{"formula": "Ge(111), with one H on each top Ge atom", "case": "etch step (*Ge)SiH2F + HF(g) + H2O(g) → *GeH + H2O(g) + SiH2F2(g) (HF breaking the last Si-Ge back bond, with H2O as the proton's relay), 1.25 nm² cell", "xc": "r²SCAN+rVV10", "remark": "this method missed its lab check on barriers", "ΔE‡ relative to the adsorbed reactants [eV]": 0.70, "E(TS) − E(separated reactants) [eV]": -0.12, "backward barrier from the surface-bound products [eV]": 1.47}
{"formula": "slab of Si(110) whose top-layer atoms are each capped with one H", "case": "etch step (*Si)(*SiH)2SiI + I2(g) → (*Si)(*SiH)SiI2 + *SiHI (I2 breaking the Si-Si chain bond), 1.25 nm² cell", "xc": "HSE06-D3(BJ)//r²SCAN+rVV10", "remark": "r2SCAN+rVV10 missed its lab check on barriers; a lower path may exist", "ΔE‡ relative to the adsorbed reactants [eV]": 2.26, "E(TS) − E(separated reactants) [eV]": 1.71, "reverse activation barrier [eV]": 0.62}
{"formula": "β-Si3N4(0001) with 6.0 × 10¹⁴ F/cm² and 6.0 × 10¹⁴ NH/cm²", "case": "etch step H(g) → H (on the site's own Si), with the surface's N-Si parted (the first reaction of H• near the Si-N back bond (to *NH) of (*N)2(*NH)SiF), 1.50 nm² cell", "xc": "HSE06-D3(BJ)//r²SCAN+rVV10 with a ωB97M-V cluster correction", "remark": "r2SCAN+rVV10 missed its lab check on barriers; a lower path may exist; another bond may react more easily; semilocal DFT tends to lower or remove radicals' barriers; the saddle may be that of another motion", "ΔE‡ relative to the adsorbed reactants [eV]": 1.77, "E(TS) − E(separated reactants) [eV]": 1.77, "reverse activation barrier [eV]": 0.41, "overall barrier height (largest energy of any state relative to any preceding state) [eV]": 1.77}
{"formula": "α-cristobalite SiO2(101) with 4.9 Cl per nm²", "case": "etch step (*O)3SiCl + HF(g) + HF(g) → (*O)2SiClF + *OH + HF(g) (HF breaking the Si-O back bond, with a second HF as the proton's relay), 1.63 nm² cell", "xc": "HSE06-D3(BJ)//r²SCAN+rVV10", "remark": "r2SCAN+rVV10 missed its lab check on barriers", "ΔE‡ relative to the adsorbed reactants [eV]": 1.02, "E(TS) − E(separated reactants) [eV]": 0.50, "reverse barrier from an intermediate [eV]": 0.13}
{"formula": "clean c(4×4)β surface of AlAs(001)", "case": "reaction Al(CH3)3(g) → Al(CH3)2* + CH3* (dissociative adsorption) at the two atoms of one dimer (bare As and bare As), the dimer is the middle one of its block, 1.28 nm² cell", "xc": "r²SCAN+rVV10", "remark": "this method missed its lab check on barriers", "barrier height ΔE‡ referenced to the adsorbed reactant state [eV]": 1.39, "ΔE‡ relative to separated reactants [eV]": 0.75, "activation energy of the backward reaction [eV]": 1.92, "overall barrier height, max(Ej − Ei) over all states i and later states j [eV]": 1.39}
{"formula": "Si0.5Ge0.5(100)-(2×1) with one Cl per dimer atom", "case": "etch step (*Si)SiCl3 + Cl(g) → *Si• + SiCl4(g) (Cl• breaking the last Si-Si back bond; once the site has reacted with 2 Cl2), at a site where one Si atom starts bonded to Cl at 2.05, Cl at 2.06, Cl at 2.06, Si at 2.46 Å, 1.22 nm² cell", "xc": "rev-vdW-DF2//r²SCAN+rVV10", "remark": "r2SCAN+rVV10 missed its lab check on barriers; includes the strain of a crowded layer; one random arrangement of the alloy; semilocal DFT tends to lower or remove radicals' barriers", "intrinsic barrier from the adsorbed state [eV]": 0.30, "backward barrier from the adsorbed product state [eV]": 3.91}
{"formula": "hydroxylated monoclinic HfO2(-111), with 2.3 terminal OH and 2.3 bridging OH per nm²", "case": "reaction O-H* + O-Ga(OH)2* → (O)2Ga(OH)* + H2O (condensation; following O-H* + GaMe3 → O-GaMe2* + CH4 and then O-GaMe2* + H2O → O-GaMe(OH)* + CH4 and then O-GaMe(OH)* + H2O → O-Ga(OH)2* + CH4; the grafted Ga is bonded to one O and one OH of the surface), 1.31 nm² cell", "xc": "ωB97M-V//r²SCAN+rVV10", "remark": "not checked against measurements", "energy barrier [eV]": 1.45, "backward barrier from the adsorbed products [eV]": 0.35, "max(Ej − Ei) over all states i and later states j of the reaction path, including the desorbed state [eV]": 2.22}
{"formula": "hexagonal wurtzite ZnO(0001) surface hydroxylated with 5.6 bridge-bonded OH per nm²", "case": "reaction O-H* + In(acac)3 → O-In(acac)2* + Hacac (first ligand exchange), 1.08 nm² cell", "xc": "ωB97M-V//r²SCAN+rVV10", "remark": "r2SCAN+rVV10 missed its lab check on barriers; a higher saddle may lie on the way; crowded by its periodic images; the polar slab has an unscreened field", "forward reaction barrier from the adsorbed state [eV]": 1.02, "apparent activation energy (TS relative to the separated reactants) [eV]": -1.81, "backward barrier from the adsorbed products [eV]": 0.05}
{"formula": "otherwise H-covered 4H-SiC(0001) with bilayer steps", "case": "reaction SiH3* + H* → SiH2* + H2(g) (elimination from an adsorbed fragment; the group's H leaves with the other site's H) at an atom of a step's edge and a top atom bonded to it (C-SiH3 and Si-H), 2.62 nm² cell", "xc": "ωB97M-V//r²SCAN+rVV10", "remark": "not checked against measurements", "activation barrier from the start of the path [eV]": 3.45, "backward barrier from the adsorbed products [eV]": 1.43}